| compound | symmetry | system | method | result | measured |
|---|---|---|---|---|---|
| Ti2Co | I4/mmm | at 4 GPa | r2SCAN+rVV10 | N(E) within ~0.2 eV of E_F 0.747 states/eV per atom; avg. Fermi velocity v_F 3.478 10⁵ m/s; spin polarization around the Fermi energy 0.96 %; max. atomic spin moment m_s 1.155 Bohr magnetons | - |
| Pd2TiTa | P4mm, tetragonal | - | r2SCAN | V/N 16 Å³/atom | - |
| Mg2AsH | R-3m, rhombohedral | - | PBEsol | lowest zone-center optical phonon frequency (negative if imaginary) 200.9 cm^-1; ⟨ε_∞⟩ 5.999; n_avg (long-wavelength limit, mean over directions) 2.449; optical birefringence (extraordinary minus ordinary) -0.487 | - |
| KLiNb2O6 | R3 | - | MS2 | calculated energy gap 3.0 eV | - |
| CdSiP2 | I-42d | +1.2% uniaxial strain along [110] | LDA | calculated direct band gap 1.142 eV | unstrained CdSiP2 (chalcopyrite, I-42d): smallest direct gap 2.75 eV (300 K, A, B, C transitions unresolved, electroreflectance) |
| AlIn2Sc2N5 | R3m, rhombohedral | - | PET-OMAD-S+D3(BJ) (machine-learned potential) | lowest zone-center optical phonon frequency (negative if imaginary) 87.62 cm^-1; mean phonon thermal conductivity κ_ph at a temperature of 300 K 8.758 W/m·K; 300 K lattice thermal conductivity (LTC) transverse to the c axis 9.968 W/m·K; lattice thermal conductivity parallel to c (300 K) 6.339 W/m·K; average κ_L at 300 K (isotopically pure) 8.765 W/m·K | - |
| HfSn2GeN4 | Cm, monoclinic | +3% uniaxial deformation along [010] | r2SCAN | V/N 16 Å³/atom | - |
| CdNaP | F-43m, cubic | in the unit cell of NaCdAs | LC-ωPBE | calculated direct band gap 4.991 eV | - |